Simulation summary

DFT (r2SCAN) gives interstitial H near the interface of SiO2 on Si(111) (0.8 Å into the amorphous SiO2 from interface 2, bonded to 1 O at charge +1, bonded to 1 Si at charge -1) (remark: one site in one model; the same calculation in HSE06 missed its lab check) a (+1/-1) charge transition level above the Si VBM of 0.44 eV.
RPBE on r2SCAN geometries gives zinc diffusing by the vacancy mechanism in orthorhombic Mo<sub>2</sub>C (molybdenum hemicarbide) in Pbcn (substituting for Mo, with an Mo vacancy partner, cell setting a < c < b) (remark: not checked against measurements; activation energies built on it missed their lab check) a diffusion barrier along [001] of 2.74 eV, an upper bound on the 3D migration barrier of 2.76 eV and a highest transition-state energy among the impurity hops, referenced to the ground-state impurity–vacancy complex of 2.58 eV.
rev-vdW-DF2 predicts that a bilayer of α-In2Se3-type Al2Se3 (fourfold side down) sliding from AbBcA BaAcB to AbBcA CbBaC stacking (stacking written from the bottom layer up, anion sites capitalized) (remark: not checked against measurements) has a lattice parameter fixed to that of the isolated monolayer of 3.765 angstrom.
RPBE//rev-vdW-DF2 predicts that the reaction Ti(CH3CH(CH3)O)2* → TiO(CH3CH(CH3)O)* + CH3CHCH3* on N/Ti-terminated TiN(100) (remark: this method puts whole depositions too far uphill) has a reaction energy at infinite separation of the adsorbed species of -0.27 eV.